Simulation summary

Q: What does r2SCAN-D4/SMD//B3LYP-D4 give for aqueous acid attack by H3O⁺ on cluster-modeled SiO2 (Si(OSiH3)2F-OSiH3) with hydrolytic Si-O bond rupture (3 further explicit waters, etchant at 1 mol/L, associative path) (remark: this method missed its lab check; probably too high, as the hydronium must stay beside the bond)?
A: The Gibbs energy of the reactant complex relative to the separated reactants (25 °C) is 37.3 kJ/mol, the Gibbs energy of the first transition state relative to the separated reactants (Si-O forms, 25 °C) is 74.2 kJ/mol, the Gibbs energy of the intermediate relative to the separated reactants (adduct, 25 °C) is 71.0 kJ/mol, the Gibbs energy of the second transition state relative to the separated reactants (Si-O breaks and 2 H transfers, 25 °C) is 101.5 kJ/mol and the Gibbs energy of the product complex relative to the separated reactants (25 °C) is 49.8 kJ/mol.

Q: What does DLPNO-CCSD(T)/CBS//B3LYP-D4 plus ωB97M-V/SMD solvation with no outer waters give for the aqueous-phase substitution reaction [VO2(H2O)4]⁺ + C2H5NO2 → [VO(C2H5NO2)(OH)2(H2O)2]⁺ + H2O (ligand, in any protonation state: glycinate) (remark: not checked against measurements, and ωB97M-V/SMD's mean absolute error on binding constants is 8.1 log units)?
A: The log10 of the equilibrium constant at 25 °C is 0.0.

Task: estimate the r2SCAN-D4/SMD//B3LYP-D4 result for the aqueous cleavage of the Si-O bond of Si(OH)F2-OSiH3 (a cluster model of SiO2) by HF2⁻ (3 further explicit waters, etchant at 1 mol/L, associative path) (remark: this method missed its lab check).
Answer: Gibbs energy barrier at 25 °C (largest rise from the reactants or any minimum reached first) 29.3 kJ/mol and log10 of the Eyring rate per bond in s⁻¹ (25 °C, 1 mol/L of etchant) 7.7

Q: What does r2SCAN+rVV10 give for the reaction O-H* + AlEt3 → O-AlEt2* + C2H6 (AlEt3 = triethylaluminium) on amorphous SiO2 surface bearing 4.1 OH groups per nm² (1.45 nm² cell) (remark: one patch of a glass that a learned potential made; the slab has a lower form)?
A: The Bader charge of the reacting O atom at the transition state is -1.49 e, the Bader charge of the reacting H atom at the transition state is 0.52 e, the Bader charge of the reacting Al atom at the transition state is 2.40 e and the Bader charge of the reacting C atom at the transition state is -0.64 e.

Q: What does r2SCAN+rVV10 give for the reaction Ru(tmm)(CO)3 → C7H5O3Ru* + H* (by C-H scission; Ru(tmm)(CO)3 = tricarbonyl(trimethylenemethane)ruthenium) at a full inhibitor layer of C6H6 (bound by C6H6 → C6H6*; 2.5 per nm²) on pristine Ru(0001) (1.57 nm² cell) (remark: not checked against measurements; includes a rearrangement of the surface; the inhibitors move aside, over an unknown barrier)?
A: The reaction energy (from the separated reactants to the adsorbed products) is -2.38 eV.

Q: What does rev-vdW-DF2 give for H2 adsorbed on (111)-oriented, Al/Sc-terminated Al3Sc after predeposition of 13.8 Al atoms per nm² (1.16 nm² cell)?
A: The net Bader charge on the adsorbate is -0.02 e, the work function change on adsorption is -0.01 eV and the highest harmonic wavenumber of the adsorbate is 4269 cm-1.

Task: estimate the RPBE//rev-vdW-DF2 result for the reaction of adsorbed Zn(C2H5) with adsorbed MoO2Br2 to form adsorbed Zn(C2H5)Br and MoO2Br on Mo(110) (remark: only an estimate, as no saddle converged; a reactant or product has no intact minimum).
Answer: activation barrier from the separately adsorbed reactants 1.05 eV

Q: What does LC-ωPBE-D3(BJ)/SMD//B3LYP-D4 give for the H2O2 + Te(GeH3)(GeH2OH) reaction yielding H2O + Te(GeH3)(OGeH2OH) in water (undissociated molecules at 1 mol/L in pure water, no explicit solvent) (remark: checked against only a few measurements)?
A: The Gibbs energy of reaction at 25 °C is -231.7 kJ/mol.